With r2SCAN+rVV10, we obtain for As₅Sn₆ (C2/m, No. 12) a wavelength (dip in reflectance) of 740 nm and a reflectance (dip in reflectance) of 68 %.
With r2SCAN, we obtain for CaPtSr (Pnma, No. 62) a bulk modulus of 45 GPa.
With r2SCAN, we obtain for Fe₃Ni (P2/m, No. 10) an interband ε2 (3 eV) of 14 and an interband ε2 (5 eV) of 6.0.
With r2SCAN, we obtain for Hf₂Ni₂Si₃ (Cmcm, No. 63) a bulk modulus of 180 GPa.
Calculations on BaGa₂Mg₉ (I4₁/amd, No. 141) with r2SCAN yield a reflectance (450 nm) of 77 %, a reflectance (550 nm) of 74 %, a reflectance (633 nm) of 74 % and a reflectance (650 nm) of 74 %.
With r2SCAN+rVV10, we obtain for CdCeCsS₃ (Cmcm, No. 63) an electrons per atom (filled shells, Cs 5p) of 6.0, a band centre from the valence band top (filled shells, Cs 5p) of -9.19 eV, an electrons per atom (filled shells, Ce 5d) of 1.8, an electrons per atom (filled shells, Ce 4f) of 1.3, a band centre from the valence band top (filled shells, Ce 4f) of -0.31 eV and an electrons per atom (filled shells, Cd 4d) of 10.
With r2SCAN, we obtain for GdNi2Sn2 (P4/nmm) a states at the Fermi level of 0.47 per eV per atom.
Calculations on YBS3 (P21/c) with r2SCAN yield an energy above hull of 28 meV/atom, a cohesive energy of 5.26 eV/atom and a density of 3.36 g/cm³.
With r2SCAN, we obtain for CuFePt₆ (Fm3̄m, No. 225) a site moments (Fe) of 3.54 μB, a site moments (Pt) of 0.21 μB and a site moments (Cu) of -0.09 μB.
With r2SCAN, we obtain for barium platinate (P6₃cm, No. 185) a formation energy of -1.74 eV per atom.
With r2SCAN, we obtain for Y5Co2B6 (R-3m) (remark: metallic, and in good metals electrons carry most of the heat) a bulk over shear modulus of 1.34, a longitudinal sound speed of 6.24 km/s, a transverse sound speed of 3.81 km/s, a mean sound speed of 4.21 km/s, a Debye temperature of 507 K and a minimum lattice thermal conductivity of 1.3 W/(m K).
Calculations on Tl2WO4 (P-3m1) with r2SCAN (remark: elastically unstable) yield a density of 7.79 g/cm³. Experiment gives Tl2WO4 (hexagonal) a density of 7.854 g/cm³.
With r2SCAN, we obtain for O₆PdPtSb (C2/c, No. 15) a field gradient Vzz (Sb) of 7.39 ×10²¹ V/m², a field gradient's asymmetry (Sb) of 0.48, a quadrupole coupling size (Sb) of 97.0 MHz and a highest NQR line (Sb) of 27.9 MHz.
Calculations on Rb2CoPd2S4 (Fmmm) with HSE06 yield a computed band gap of 1.89 eV.
With r2SCAN, we obtain for Heusler Au₂CeIn an elastic constant (C11) of 112 GPa, an elastic constant (C12) of 72.1 GPa and an elastic constant (C44) of 15.5 GPa.
With r2SCAN+rVV10, we obtain for Ba2InZrSe5 (Cmc21) an elastic constant (C11) of 73.3 GPa, an elastic constant (C12) of 25.3 GPa, an elastic constant (C13) of 37.9 GPa, an elastic constant (C22) of 58.7 GPa, an elastic constant (C23) of 27.7 GPa and an elastic constant (C33) of 67.3 GPa.
Calculations on Ba2B2O5 (P-1) with r2SCAN yield an electron density of states mass of 0.56 m_e, an effective density of conduction states at 300 K of 1.1e+19 per cm³, a distance to the next conduction band of 0.73 eV, a hole mass of 5.2 m_e, a hole density of states mass of 6.8 m_e and an effective density of valence states at 300 K of 4.5e+20 per cm³.
Calculations on Cr₂IrNi₅ (Pbam, No. 55) with r2SCAN yield a volume of 11.5 Å³ per atom.
Calculations on Cu₂O₂STeY₂ (P4mm, No. 99) with r2SCAN yield a distance to the next valence band of 0.00 eV.
With r2SCAN, we obtain for Ca₃Rh (P6₃/m, No. 176) a colour CIELAB (L*) of 75, a colour CIELAB (a*) of 1, a colour CIELAB (b*) of 1 and a colour CIELAB (C*) of 1.
With r2SCAN, we obtain for MoRu₂Si (P4/mmm, No. 123) an absorption of a small sphere in water (400 to 700 nm) of 8.6 μm²/μm³ and an absorption of a small sphere in water (700 to 1350 nm) of 4.2 μm²/μm³.
Calculations on Br₆CaKTm (P3̄1c, No. 163) with r2SCAN+rVV10 yield a mean electron effective mass of 3.00 electron masses.
Calculations on AgAsNiO₅ (P1̄, No. 2) with HSE06 yield a computed band gap of 1.82 eV.
Calculations on LiRb₂Se₄V (Fddd, No. 70) with r2SCAN+rVV10 yield an electron mass (along a) of 1.1 m_e, an electron mass (along c) of 2.3 m_e and an electron mass (along b) of 3.9 m_e.